{"compound": "TiO₂(101) [I4₁/amd]/trigonal Ge₂Sb₂Te₅(0001) heterointerface", "method": "r2SCAN+rVV10 with HSE06 band edges", "valence band lineup (TiO₂ measured from Ge₂Sb₂Te₅) [eV]": -3.53, "conduction band lineup (TiO₂ measured from Ge₂Sb₂Te₅) [eV]": -0.27}
{"compound": "WSe₂/antimonene vdW heterojunction", "method": "r2SCAN+rVV10", "binding energy E_b [meV Å⁻²]": 13.74, "separation between the two sheets [angstrom]": 3.703, "potential step due to the interface dipole [eV]": -0.004}